Q: What does r2SCAN on r2SCAN+rVV10 geometries give for a surface Si atom (bonded to 3 Si, and to Cl of the adsorbate; 0.3 Å below the adsorbate-free surface's top heavy atom; one of 4 alike) beside reacted SnCl4 (split into Cl2Sn (on Si) and 2 × Cl (on Si)) on clean Si(100)-p(2×2) with buckled dimers (surface concentration Γ = 0.85 nm⁻²) (remark: other products may be lower)?
A: The Bader charge of Si (ground state) is 0.60 e, the Bader charge of Si (with the core hole, counting its charge) is -0.52 e and the range of the initial-state Si 2p3/2 shifts over the like atoms (highest less lowest) is 0.21 eV.

Task: estimate the r2SCAN result for Hf0.5Zr0.5O2 in the tetragonal P42/nmc structure with Pb replacing 3.12% of the cations, charge-balanced by vacancies on 1.56% of the O sites (stress-free, Zr16Hf15PbO63 SQS supercell, one configuration) (remark: not checked against measurements; the tetragonal cell has distorted in this method).
Answer: shortest edge of the pseudocubic cell 5.097 Å, middle edge of the pseudocubic cell 5.108 Å and longest edge of the pseudocubic cell 5.227 Å